First-principles data

With r²SCAN, we obtain for a Zn atom (neighbours O at 1.90, 1.91 and 2.12 Å; H at 1.63 Å; nearest metal Ga at 3.00 Å; 1.63 Å from the defect) at an O vacancy holding two H (charge 0; as two H on metals; the missing O was bonded to 2 Ga and 1 Zn; nearest metals Ga at 1.7 Å, Ga at 1.9 Å, Zn at 2.0 Å, Zn at 3.8 Å and In at 3.9 Å) in amorphous InGaZnO₄ (remark: not checked against measurements; a learned potential made the glass; with the core hole its sign may differ) an initial-state ΔBE(Zn 1s) vs. the Zn mean in the defect-free film of 0.71 eV and an initial-state chemical shift of the Zn 1s XPS binding energy from the same atom's defect-free value of 0.36 eV.
With GGA-PBEsol, we obtain for 4-atom Rh cluster supported on α-cristobalite SiO₂(101) with a single-silanol density of 4.9 nm⁻² (most stable configuration found, no reaction with the surface) (remark: the same calculation in r2SCAN+rVV10 missed its lab check; may include a change of the surface itself; rests on an intact structure that is metastable against reacting with the surface) an energy gain per atom on clustering of isolated adatoms (positive if clustering is favourable) of 1.71 eV, an energy required to detach a single atom from the cluster onto the bare surface as an isolated adatom of 2.94 eV, a formation energy per metal atom (reference: bulk metal) of 3.13 eV and an average energy per atom needed to remove all atoms of the cluster from the surface to vacuum as free atoms of 3.55 eV.